Calculated properties

1. Bi₄GeTe₇ (P3̄m1): HSE06+SOC number density of carriers of each sign without doping at 300 K 1.4e+18 per cm³, number density of carriers of each sign without doping at 600 K 8.3e+18 per cm³, number density of carriers of each sign without doping at 900 K 2.6e+19 per cm³